Within ωB97X-D3(BJ), gaseous IrH3 (name: iridium trihydride) is found to have a Hirshfeld partial charge on iridium of 0.10 e and a Hirshfeld charge per H atom of -0.03 e.
Within transition-state theory on ωB97M-V//r²SCAN+rVV10, the reaction O-MoF5* + H2O → O-MoF4(OH)* + HF (co-reactant's ligand exchange; following O-H* + MoF6 → O-MoF5* + HF; the grafted Mo is bonded to one O of the surface) on hydroxylated α-Al2O3(0001), with 15.3 bridging OH per nm² (1.37 nm² cell) (remark: r2SCAN+rVV10 missed its lab check on barriers; the saddle may be that of another motion) is found to have a log₁₀ of the rate of crossing the barrier from the gas, per free site, in s⁻¹, at p = 1 Torr and T = 100 °C of -2.7, a log₁₀ of the rate of crossing the barrier from the gas, per free site, in s⁻¹, at p = 1 Torr and T = 200 °C of -2.2, a log₁₀ of the rate of crossing the barrier from the gas, per free site, in s⁻¹, at p = 1 Torr and T = 300 °C of -1.9, a log₁₀ of the rate of crossing the barrier from the gas, per free site, in s⁻¹, at p = 1 Torr and T = 400 °C of -1.7, a log10 of the rate constant in s⁻¹ from the adsorbed state at 100 °C of -0.3 and a log10 of the rate constant in s⁻¹ from the adsorbed state at 200 °C of 1.8.
tetragonal (P42/nmc) HfO2 with Sc on 6.25% of the cation sites and compensating vacancies on 1.56% of the O sites (clamped to the polar phase's (001) plane at -3% biaxial strain, in its own lowest orientation, one quasi-random Hf30Sc2O63 cell) was studied in r²SCAN+rVV10, where its effective coordination number around Sc equals 6.4, its mean bond distance of Sc to its bonded neighbours equals 2.145 Å, its effective coordination number around Hf equals 6.6, its mean bond distance of Hf to its bonded neighbours equals 2.122 Å, its effective coordination number around O equals 3.4 and its mean bond distance of O to its bonded neighbours equals 2.123 Å.
Within optB88-vdW//rev-vdW-DF2, SiH₃CH₂CHCH₂ adsorbed on Si-terminated MnP-type RhSi(011) (axes b < a < c) (remark: the same calculation in rev-vdW-DF2 missed its lab check) is found to have an adsorbate binding energy (negative = attractive) of -1.11 eV and a formation energy E_f with respect to gaseous CH₄, SiH₄ and H₂ of 1.89 eV.
ReF₆ + SiH₄ → Re(SiH₃)F₅ + HF (silylation, gas phase) was studied in PBE0-D3(BJ)//ωB97X-D3(BJ) (remark: not checked against measurements; strong spin-orbit coupling is left out), where its heat of reaction ΔH at 298 K equals 48.4 kJ/mol.
Within DLPNO-CCSD(T)/CBS//B3LYP-D4 plus ωB97M-V/SMD solvation, the reaction HCl + Nb(O)(OH)₂(NHNb(O)(OH)₂) → Nb(O)(OH)₂(NH₂) + Nb(O)Cl(OH)₂ in aqueous solution (1 molar in pure water, molecules treated as undissociated, explicit solvent omitted) (remark: checked against only a few measurements) is found to have a change in Gibbs energy on reaction at 25 °C of -98.7 kJ/mol.
Within transition-state theory on optB88-vdW//r²SCAN+rVV10, bis(tert-butylimido)bis(dimethylamido)molybdenum adsorbed on a full inhibitor layer of pyridine (bound by pyridine → C5H4N* + ½ H2; 4.6 per nm²) on Mo(110) (clean surface) (1.54 nm² of surface per supercell) (remark: not checked against measurements; with estimated vibrations) is found to have a 150 °C rate constant for desorption as the intact molecule, as log10(k/s⁻¹) of 9.3, a 250 °C rate constant for desorption as the intact molecule, as log10(k/s⁻¹) of 11.3 and a 350 °C rate constant for desorption as the intact molecule, as log10(k/s⁻¹) of 12.7.
a Si dangling bond (backed by three O) near the interface of SiO2 on Si(001) (model 3) (3.6 Å into the amorphous SiO2 from interface 2, total charge 0, reaction: Si-H + H′2 → Si-H′ + HH′) was studied in RPBE (remark: one path at one site in one model; the same calculation in HSE06 missed its lab check), where its forward barrier height equals 2.19 eV, its reverse reaction barrier equals 2.70 eV and its reaction energy ΔE_r (E_FS − E_IS) equals -0.51 eV.
Within RPBE, a single Ru adatom on fcc Co(111) is found to have a d_min(adatom–Co) at the saddle point of the lowest-energy hopping path of 2.31 Å, an adatom z coordinate at the saddle point of the easiest hop, with the clean surface's topmost atom at z = 0 of 1.82 Å, a Bader charge at the transition state for the most favourable hop of -0.11 e and an unsigned Hirshfeld spin moment of the adatom in the transition state for the easiest hop of 2.10 μB.
Within r²SCAN-D4/SMD//B3LYP-D4 with no outer waters and a literature proton hydration energy, the acid dissociation [Ge(OH)₂(H₂O)] ⇌ [Ge(OH)₃]⁻ + H⁺ in water (remark: the same calculation in ωB97M-V/SMD missed its lab check; the method's mean absolute error on like measurements is 4.0 log units) is found to have an acid dissociation constant (pKa) at 25 °C of 5.9.
Oxygen displaced off-center from the aluminum lattice site in Mo₃Al (Pm3̄n, #223) was studied in r2SCAN, where its defect relaxation volume (216-site supercell) equals -0.6 Å3, its d_min(defect–Mo) equals 1.99 Å and its distance of the O defect atom from the centre of its site equals 1.11 Å.
Within RPBE//PBE0-D3(BJ), the gas-phase reaction Ti(CH3)Cl3 → Ti(CH3)Cl2 + Cl (remark: not checked against measurements) is found to have a ΔH_rxn at 298 K of 409.1 kJ/mol.
An O atom (bonded to 2 In and 1 Zn; to 2 In and 2 Zn without the defect; 2.88 Å from the defect) at an O vacancy holding two H (charge 0; as two H on metals; the missing O was bonded to 2 In and 1 Ga; nearest metals In at 1.8 Å, Ga at 2.1 Å, In at 2.4 Å, Ga at 3.1 Å and Zn at 3.4 Å) in amorphous phase of In-Ga-Zn-O with 3:1:2 cation stoichiometry was studied in LAK on r²SCAN geometries (remark: such values missed their lab check; a learned potential made the glass; includes a lasting rearrangement of the glass; the sign means little, as η is near 1), where its ¹⁷O quadrupole coupling constant (C_Q) equals 4.62 MHz.
the reaction Al(N(CH3)2)(Cp)* → Al(N(CH3)2)* + (Cp)* on Al-terminated Al3Ti(110) was studied in rev-vdW-DF2 (remark: this method missed its lab check; the saddle has no imaginary mode on a rigid slab), where its transition-state energy relative to the adsorbed reactant equals 0.94 eV.
An O atom (neighbours Ga at 1.81 Å (which has 4 O), Ga at 1.81 Å (3 O), Zn at 1.97 Å (4 O); 3.06 Å from the defect) at an O vacancy holding one H (charge 0; as H on metal; the missing O was bonded to 2 Ga and 1 Zn; nearest metals Ga at 1.8 Å, Ga at 1.9 Å, Zn at 2.6 Å, Ga at 3.5 Å and Zn at 3.6 Å) in amorphous phase of In-Ga-Zn-O with 1:3:2 cation stoichiometry was studied in r2SCAN (remark: not checked against measurements; a learned potential made the glass; this form is never the stable one in HSE06), where its isotropic component of the ¹⁷O hyperfine tensor equals -70.9 MHz, its ¹⁷O hyperfine coupling A_xx (smallest-magnitude principal value) equals -57.8 MHz, its intermediate-magnitude principal value of the ¹⁷O hyperfine tensor equals -58.4 MHz and its ¹⁷O HFC tensor principal value of greatest magnitude equals -96.4 MHz.
Within HSE06-D3(BJ)//r²SCAN+rVV10, the reaction O-H* + BCl3 → O-BCl2* + HCl (first ligand exchange) on OH-covered a-InGaZnO₄ with 6.9 OH sites per nm² (simulation box cross-sectional area: 1.16 nm2) (remark: not checked against measurements; includes a rearrangement of the surface; one patch of a glass that a learned potential made; other bonds change too) is found to have a binding energy of the reactant to the surface (negative if bound) of -2.44 eV.
Within r2SCAN, tetragonal (P42/nmc) ZrO2 with Lu on 6.25% of the cation sites and compensating vacancies on 1.56% of the O sites (stress-free, one quasi-random Zr30Lu2O63 cell) (remark: not checked against measurements) is found to have a mean optical dielectric constant of 5.01.
an isolated Ru adatom on the bare TiC(100) surface (unreacted with the surface) was studied in PBEsol (remark: the same calculation in r2SCAN+rVV10 missed its lab check), where its adsorption energy relative to the isolated gas-phase atom (positive = exothermic) equals 5.26 eV.
Within r2SCAN, S substituting for Si at the coincidence interface of B20 CoSi(001) with Ta-terminated WC-type TaN(0001) (substitution at the most open Si site, coverage one solute per 1.54 nm², 8 and 21 surface cells matched, relative rotation 0°, TaN strained -0.5% and -1.5%) (remark: not checked against measurements; an idealized interface, with no sites tried inside the TaN; the host has moments that may be an artifact; the interface was relaxed in a higher electronic state) is found to have an energy of the segregated solute minus that of the solute on a substitutional site in bulk CoSi of -1.16 eV.
[Cu(C₆H₄O₂)₂]²⁻(aq) (square planar, doublet, ligand bound by 4 phenolic O; ligand, in any protonation state: catecholate) was studied in ωB97M-V/SMD//B3LYP-D4 with 12 explicit outer waters, where its total IAO charge on the outer water molecules equals -0.64 e.
Within r²SCAN+rVV10//rev-vdW-DF2, the reaction Mo((CH3)3CN)(N(CH3)2)2* → Mo((CH3)3CN)(N(CH3)2)* + N(CH3)2* on Si-terminated tetragonal MoSi2(112) (remark: the same calculation in rev-vdW-DF2 missed its lab check; the barrier may be too low, as DFT didn't follow the whole path) is found to have a transition-state energy relative to the adsorbed reactant of 0.29 eV.
Within r²SCAN+rVV10, NaCl-type MgO (I4/mmm film in (001) orientation, strained -1% along both in-plane directions) (remark: not checked against measurements) is found to have an average Mg–ligand bond length of 2.083 Å, a shortest Mg–X bond (X = any bonded atom) of 2.073 Å, an effective number of nearest neighbors around Mg of 6, a Δr_max(Mg) from the ideal site of 0.00 Å and a Δr_max(O) from the ideal site of 0.00 Å.
the gas-phase electron-impact dissociative ionization LaCl₃(NH₃) + e⁻ → Cl⁺ + LaCl₂(NH₃) + 2e⁻ was studied in CCSD(T)//ωB97X-D3(BJ) (remark: not checked against measurements), where its minimum energy thermochemically required for the reaction at 0 K equals 18.43 eV.
the aqueous oxidation of the Si-Si bond of SiH(OSiH3)2-SiH3 (a cluster model of silicon's native oxide) by HO2⁻ (1 M etchant, +3 explicit H2O, multi-step oxidation) was studied in ωB97M-V/C-PCM//B3LYP-D4 (remark: this method missed its lab check; the change with temperature is unreliable), where its log10 of the Eyring rate constant per bond (s⁻¹) at 80 °C and 1 M etchant equals 6.4.